cubic Cs2NaCrF6 (space group Fm-3m, #225) by HSE -> calculated bandgap energy 5.73 eV
HgAlGaTe2Se2 (space group P1) by SCAN -> calculated bandgap energy 1.37 eV
MgLaPt4Al2 (space group R-3m) by TASK -> N(E) within ~0.2 eV of E_F 0.328 states/eV per atom
β-TeI (space group C2/m, #12), two-dimensional crystal, 2L by rVV10 -> hole effective mass (harmonic mean over directions) 1.396 m_0